First-principles data

K3BAs2 [C2/c], Be on B's site; r2SCAN+rVV10 with HSE06 band edges (remark: further charges may be stable); zero-phonon transition energy for electron capture by the q = 0 defect: 1.16 eV; reorganisation energy λ for electron capture by a centre of charge 0: 0.28 eV; average phonon energy for electron capture in charge state 0: 20 meV; lower bound on the Huang–Rhys factor S for electron capture in charge state 0: 13.9; classical electron capture barrier ΔE_b (initial charge 0): 0.69 eV; emission maximum assuming radiative electron capture by a center of charge 0: 0.88 eV
calcium pyrovanadate [P-1, triclinic], (100) face, top layer O, then O and O, from the bulk band edges; HSE06; E_vac − E_CBM: 3.60 eV
Sb4(P2Se6)3 [P21/c], (100) surface, ending in Se (out of 3 Se) over Sb, P, Se, 2 Se (out of 3 Se) and Se, from the bulk band edges; r2SCAN+rVV10; E_vac − E_CBM: 3.95 eV
SrMgB2O5 [P21/c, monoclinic], Li dopant on a Mg site, in the growth environment that most promotes this defect; r2SCAN with HSE06 band edges (remark: further charges may be stable); formation energy at the VBM for charge state 0: 1.47 eV; formation energy at the VBM for charge state -1: 3.37 eV
La11V4O26 [P-1], (11-2) surface, ending in 6 O over 2 O; r²SCAN; site-projected magnetic moment of the outermost V atoms: 0.55 μ_B
Ag4Bi2O5 [Pnna], (101) surface, ending in BiO over O, from the bulk band edges; r²SCAN; ionization potential (IP): 5.04 eV
D03 TaW3, neutral Ta vacancy defect, μ_Ta at the Ta-rich limit; r²SCAN (remark: ends as W on Ta's site beside a vacancy of W); formation energy before relaxation: 4.92 eV; variation of the total magnetic moment: 0.0 μ_B
marcasite iron disulfide, N dopant on a S site; r2SCAN with HSE06 band edges; emission FWHM at 300 K for electron capture in charge state 0: 0.29 eV
gillespite-type SrCrSi4O10, neutral Cr vacancy defect, μ_Cr at the Cr-rich limit; r2SCAN+U; defect formation enthalpy ΔH_f: 5.69 eV
wurtzite gallium nitride, Li–P defect pair (Li_Ga–P_N); HSE06 (remark: Li_Ga–P_N can rearrange into a lower defect); complex binding energy (Fermi energy at mid-gap, positive if bound): 0.61 eV; complex binding energy (Fermi energy at the conduction band edge, positive if bound): 0.27 eV; complex binding energy (neutral pair from neutral constituents, positive if bound): 1.67 eV
Li6Ho(BO3)3 [P21/c], Mg on Ho's site; r2SCAN with HSE06 band edges (remark: further charges may be stable); zero-phonon transition energy for electron capture by the q = 0 defect: 4.74 eV; reorganisation energy λ for electron capture by a centre of charge 0: 1.59 eV; average phonon energy for electron capture in charge state 0: 88 meV; lower bound on the Huang–Rhys factor S for electron capture in charge state 0: 18.1; classical electron capture barrier ΔE_b (initial charge 0): 1.57 eV; emission maximum assuming radiative electron capture by a center of charge 0: 3.16 eV
MgRuSn4 [I4/mcm, tetragonal], neutral Ru vacancy defect, μ_Ru at the Ru-rich limit; r²SCAN; defect formation enthalpy ΔH_f: 2.63 eV